- β-silicon nitride (P63/m, hexagonal), N monovacancy next to a B dopant on a Si site (VN–BSi), 3-coordinate N site, mean N–Si bond length 1.73 Å, spin-only moments 1 μB (charge +1) and 0 μB (charge 0): HISS (remark: one charge is never the lowest (negative U); such values missed their lab check) reorganization energy in charge state +1, from the optimized geometry of charge state 0 1.58 eV, Huang–Rhys S of the final charge state +1 after a vertical transition at the geometry of charge state 0 40, effective phonon frequency ħΩ for charge state +1 in the +1/0 configuration coordinate diagram 36 meV, reorganization energy in charge state 0, from the optimized geometry of charge state +1 1.85 eV, Huang–Rhys S of the final charge state 0 after a vertical transition at the geometry of charge state +1 36, effective phonon frequency ħΩ for charge state 0 in the +1/0 configuration coordinate diagram 47 meV
- a 6-atom In cluster on monolayer 1T-HfS2, lowest heaped or upright form: r2SCAN+rVV10 smallest In-In separation within the cluster 2.96 Å, d_min(S_surf) 2.71 Å, net Bader charge of the cluster 2.30 e, μ_spin(cluster), Hirshfeld 0.0 Bohr magnetons, metal–support adhesion energy of the whole cluster, with the free cluster held in its adsorbed shape (positive if bound) 4.44 eV
- cleavage of the Sn–O bond by aqueous F⁻ in the Sn(OH)3-OSn(OH)3 cluster model of SnO2, 3 additional explicit water molecules, 1 M etchant, pathway in which the metal first binds the incoming group: ωB97M-V/SMD//B3LYP-D4 (remark: this method missed its lab check; includes the metal's uptake of water; the metal may hold too few waters; forms with a further bridge, which can be much lower, were left out) first transition-state free energy with respect to infinitely separated reactants (tin–fluorine bond formation and hydrogen transfer, 25 °C) -65.2 kJ mol⁻¹, relative free energy of the pre-cleavage intermediate carrying a new non-aqua ligand on the metal (25 °C, sum of isolated reactants set to zero) -121.9 kJ mol⁻¹, Gibbs free energy of TS2 (Sn–O bond cleavage) relative to the separated reactants at 25 °C -74.1 kJ mol⁻¹
- Se vacancy with added F near the interface of h-BN on monolayer WSe2, within 1L WSe2, 1.6 Å away from interface no. 1: HSE06+D3(BJ) (remark: one site in one model; this method missed its lab check) one third of the trace of the 183W hyperfine tensor A, atom with the most spin, charge state -2 17.6 MHz
- amorphous In2O3, In atom (bonded to 5 O; 3.37 Å from the defect) at an O vacancy holding one H (charge +1; as H on metal; the missing O was bonded to 4 In; nearest metals In at 1.9 Å, In at 2.2 Å, In at 2.2 Å, In at 2.7 Å and In at 3.4 Å): LAK on r2SCAN geometries (remark: such values missed their lab check, which had only other elements; a learned potential made the glass) ¹¹⁵In quadrupolar coupling constant C_Q 325 MHz
- monoclinic hafnia, Sc dopant on a Hf site next to a C dopant on an O site (ScHf–CO), charge +2, spin 1/2, on the O site with 3 Hf at a mean 2.08 Å, about C1 symmetry, nucleus: O with 1 C at 1.42 Å and 3 Hf at 2.20 to 2.56 Å, 1.42 Å from the atom with the most spin: HSE isotropic hyperfine interaction with the oxygen-17 nucleus -8.97 MHz, A_dip(¹⁷O) (A∥ = A_iso + 2A_dip) -13.7 MHz, nuclear quadrupole coupling constant of ¹⁷O -7.81 MHz, electric field gradient asymmetry parameter 0.59, site spin magnetisation (Voronoi-cell integration) 0.085 electrons, Ns↑ − Ns↓ in the atom's PAW sphere 0.001 electrons
- Ge(100)-(2×1), with one F on each dimer atom, etch step Br2(g) → Br (on a further Ge and a further Ge) + Br (on the site's own Ge), with the surface's Ge-Ge parted, and Ge-F formed (the first reaction of Br2 near the Ge-Ge back bond of (*Ge)2GeF2; once the site has reacted with 1 F2), 1.28 nm² cell: transition-state theory on RPBE//r2SCAN+rVV10 (remark: r2SCAN+rVV10 missed its lab check on barriers; another bond may react more easily) log₁₀ of the barrier-crossing rate (s⁻¹ per free site) from the gas phase at 25 °C and 1 Torr -16.4, log₁₀ of the barrier-crossing rate (s⁻¹ per free site) from the gas phase at 250 °C and 1 Torr -8.7, log₁₀ of the barrier-crossing rate (s⁻¹ per free site) from the gas phase at 600 °C and 1 Torr -4.4
- lone O ad-atom on Os(0001): r2SCAN+rVV10 (remark: not checked against measurements) adatom adsorption energy E_ads (gas-phase atom as zero, negative if bound) -5.798 eV
- gaseous Co(acac)(C4H6)⁺, quartet, cation of: (acetylacetonato)(butadiene)cobalt: ωB97X-D3(BJ) (remark: a ground state's spin is unsure) angle between two Co–O bonds 99 deg
- product complex of the gas-phase abstraction Ti(N(CH3)2)2Cl2 + OH → Ti(CH3NCH2)(N(CH3)2)Cl2 + H2O, doublet state: PBE0-D3(BJ)//ωB97X-D3(BJ) (remark: not checked against measurements) enthalpy change from the free reactants at 298 K -226.8 kJ mol⁻¹
- SiO2/4H-SiC (polar faces), C atom (bonded to 3 Si at 1.84 to 1.85 Å; 2.3 Å from the defect's centre; 3.9 Å into the 4H-SiC from the interface at the Si face (0001) of 4H-SiC) at a Si vacancy with added 2 H (charge -1; spin moment 1 μB; 3.4 Å into the 4H-SiC from the interface at the Si face (0001) of 4H-SiC) in a stack: HSE (remark: one small model of the interface) ground-state intrinsic atomic orbital (IAO) charge on the carbon atom -0.85 e
- Ga2O3 (gallium(III) oxide) (C2/m, monoclinic), (100) cleavage through a layer of interstitial H, β-Ga2O3 prototype (b shortest, a longest, β = 104°), H density 11.29 per nm² = 2 per in-plane primitive cell, neutral cell, interplanar spacing at the cut 1.83 Å, symmetric O termination: r²SCAN (remark: the guests' form in the crystal is probably only metastable; on a k-mesh that may miss the band edges) calculated Eg (rigid opening δ = 2.2 Å) 2.64 eV
- amorphous In-Zn oxide (In:Zn = 1:5), O atom (bonded to 4 Zn at 1.91 to 2.14 Å), defect-free, quenched sample 4: r2SCAN with semicore states (remark: such values missed their lab check; a learned potential made the glass) ¹⁷O quadrupolar coupling constant C_Q -2.17 MHz
- NiSi2 (nickel disilicide) (Fm-3m, cubic), Ge dopant on a Si site (GeSi), chemical potentials bounded by the elemental phases or spontaneous vacancy formation, competing compounds not considered: RPBE on r2SCAN geometries (remark: not checked against measurements) heat of solution of bulk germanium at the Ni-rich limit -0.03 eV, heat of solution of bulk germanium at the Si-rich limit 0.44 eV
- adsorbate-free amorphous Al2O3, reaction AlCl3(py)* + pyridine(g) → AlCl3(py)2* (py = pyridine) at a top Al atom (originally bonded to 3 O), 1.11 nm² slab cell: RPBE//r2SCAN+rVV10 (remark: not checked against measurements; a state may be metastable; crowded by its periodic images; one patch of a glass that a learned potential made) reaction energy ΔE for taking up the ligand 0.57 eV
- rutile tin dioxide, Rh dopant on a Sn site (RhSn), total magnetic moment 2 μB for q = +1 and 1 μB for q = 0: HISS (remark: such values missed their lab check) reorganization energy in charge state +1, from the optimized geometry of charge state 0 0.70 eV, Huang–Rhys S of the final charge state +1 after a vertical transition at the geometry of charge state 0 12, effective phonon frequency ħΩ for charge state +1 in the +1/0 configuration coordinate diagram 50 meV, reorganization energy in charge state 0, from the optimized geometry of charge state +1 0.72 eV, Huang–Rhys S of the final charge state 0 after a vertical transition at the geometry of charge state +1 12, effective phonon frequency ħΩ for charge state 0 in the +1/0 configuration coordinate diagram 51 meV